r²SCAN run on an O vacancy in amorphous Ga-Zn oxide (Ga:Zn = 1:5), mean over samples (remark: a learned potential made the glass; not checked against measurements) finished: long-range migration enthalpy Em from the ground-state site, q = +2 = 1.43 eV
HISS run on low-density amorphous InGaZnO4 (5.53 g/cm³) with an O vacancy, independent structural model 1 with 168 atoms (remark: a learned potential made the glass; not checked against measurements) finished: long-range migration enthalpy Em from the ground-state site, q = +2 = 1.67 eV
HISS run on an O vacancy in amorphous In-Ga oxide (In:Ga = 3:1), 180-atom sample no. 2 (remark: a learned potential made the glass; not checked against measurements; the highest saddle's energy is only estimated) finished: long-range migration enthalpy Em from the ground-state site, q = +2 = 2.08 eV
DD-PBE0 run on interstitial H in non-crystalline Ga-Zn oxide of metal ratio Ga:Zn = 2:1, independent structural model 6 with 168 atoms (remark: a learned potential made the glass; the activation energy is too high, to judge by measurements) finished: long-range migration enthalpy Em from the ground-state site, q = +1 = 1.42 eV
DD-PBE0 run on a-In-Ga-Zn-O (In:Ga:Zn = 1:2:1) containing an H_i defect, independent structural model 1 with 171 atoms (remark: a learned potential made the glass; the activation energy is too high, to judge by measurements) finished: long-range migration enthalpy Em from the ground-state site, q = +1 = 1.35 eV
DD-PBE0 run on V_O in a-In-Ga-Zn-O (In:Ga:Zn = 1:3:2), sample-averaged (remark: a learned potential made the glass; not checked against measurements) finished: long-range migration enthalpy Em from the ground-state site, q = +2 = 1.66 eV
DD-PBE0 run on interstitial H in non-crystalline In-Ga oxide of metal ratio In:Ga = 1:2, independent structural model 4 with 180 atoms (remark: a learned potential made the glass; the activation energy is too high, to judge by measurements) finished: long-range migration enthalpy Em from the ground-state site, q = +1 = 1.61 eV
DD-PBE0 run on interstitial H in non-crystalline In-Zn oxide of metal ratio In:Zn = 1:2, independent structural model 3 with 156 atoms (remark: a learned potential made the glass; the activation energy is too high, to judge by measurements) finished: long-range migration enthalpy Em from the ground-state site, q = +1 = 1.49 eV
r²SCAN run on interstitial H in non-crystalline In-Ga oxide of metal ratio In:Ga = 2:1, independent structural model 6 with 180 atoms (remark: a learned potential made the glass; the activation energy is too high, to judge by measurements) finished: long-range migration enthalpy Em from the ground-state site, q = +1 = 1.46 eV
HSE06 (relaxed in HSE06) run on interstitial H in amorphous In-Zn oxide (In:Zn = 5:1), mean over samples (remark: a learned potential made the glass; the activation energy is too high, to judge by measurements) finished: long-range migration enthalpy Em from the ground-state site, q = +1 = 1.29 eV
HSE06 (relaxed in HSE06) run on interstitial H in non-crystalline In-Ga oxide of metal ratio In:Ga = 1:5, independent structural model 8 with 180 atoms (remark: a learned potential made the glass; the activation energy is too high, to judge by measurements) finished: long-range migration enthalpy Em from the ground-state site, q = +1 = 1.35 eV
HSE06 run on a-In-Ga-Zn-O (In:Ga:Zn = 3:2:1) containing an H_i defect, independent structural model 1 with 174 atoms (remark: a learned potential made the glass; the activation energy is too high, to judge by measurements) finished: long-range migration enthalpy Em from the ground-state site, q = +1 = 1.22 eV
DD-PBE0 run on an O vacancy in amorphous In-Ga-Zn oxide (In:Ga:Zn = 4:1:1), 174-atom sample no. 2 (remark: a learned potential made the glass; not checked against measurements; the highest saddle's energy is only estimated; corrected for the glass's own relaxation) finished: long-range migration enthalpy Em from the ground-state site, q = +2 = 1.54 eV
HSE06 (relaxed in HSE06) run on oxygen vacancy in amorphous In–Zn–O (In:Zn = 1:5), sample-averaged (remark: a learned potential made the glass; not checked against measurements) finished: long-range migration enthalpy Em from the ground-state site, q = +2 = 1.34 eV
DD-PBE0 run on interstitial H in non-crystalline Ga-Zn oxide of metal ratio Ga:Zn = 5:1, independent structural model 1 with 174 atoms (remark: a learned potential made the glass; the activation energy is too high, to judge by measurements) finished: long-range migration enthalpy Em from the ground-state site, q = +1 = 1.47 eV
HISS run on interstitial H in amorphous In2O3, 180-atom sample no. 1 (remark: a learned potential made the glass; the activation energy is too high, to judge by measurements) finished: long-range migration enthalpy Em from the ground-state site, q = +1 = 1.22 eV
HSE06 run on a-In-Ga-Zn-O (In:Ga:Zn = 5:1:3) containing an H_i defect, independent structural model 4 with 168 atoms (remark: a learned potential made the glass; the activation energy is too high, to judge by measurements) finished: long-range migration enthalpy Em from the ground-state site, q = +1 = 1.45 eV
HSE06 (relaxed in HSE06) run on a-In-Ga-Zn-O (In:Ga:Zn = 1:1:2) containing an H_i defect, independent structural model 7 with 162 atoms (remark: a learned potential made the glass; the activation energy is too high, to judge by measurements; corrected for the glass's own relaxation) finished: long-range migration enthalpy Em from the ground-state site, q = +1 = 1.30 eV
HSE06 run on V_O in a-In-Ga-Zn-O (In:Ga:Zn = 4:2:3), independent structural model 4 with 168 atoms (remark: a learned potential made the glass; not checked against measurements) finished: long-range migration enthalpy Em from the ground-state site, q = +2 = 1.31 eV
DD-PBE0 run on V_O in a-In-Ga-Zn-O (In:Ga:Zn = 2:1:2), independent structural model 5 with 161 atoms (remark: a learned potential made the glass; not checked against measurements; corrected for the glass's own relaxation) finished: long-range migration enthalpy Em from the ground-state site, q = +2 = 1.51 eV
DD-PBE0 run on an O vacancy in amorphous Ga-Zn oxide (Ga:Zn = 1:2), 156-atom sample no. 3 (remark: a learned potential made the glass; not checked against measurements; corrected for the glass's own relaxation) finished: long-range migration enthalpy Em from the ground-state site, q = +2 = 1.30 eV
r²SCAN run on a-In-Ga-Zn-O (In:Ga:Zn = 2:2:1) containing an H_i defect, independent structural model 6 with 168 atoms (remark: a learned potential made the glass; the activation energy is too high, to judge by measurements; corrected for the glass's own relaxation) finished: long-range migration enthalpy Em from the ground-state site, q = +1 = 1.27 eV
HSE06 run on oxygen vacancy in amorphous In–Zn–O (In:Zn = 1:3), independent structural model 7 with 153 atoms (remark: a learned potential made the glass; not checked against measurements; corrected for the glass's own relaxation) finished: long-range migration enthalpy Em from the ground-state site, q = +2 = 1.28 eV
r²SCAN run on an O vacancy in amorphous Ga-Zn oxide (Ga:Zn = 1:1), 162-atom sample no. 4 (remark: a learned potential made the glass; not checked against measurements; corrected for the glass's own relaxation) finished: long-range migration enthalpy Em from the ground-state site, q = +2 = 1.81 eV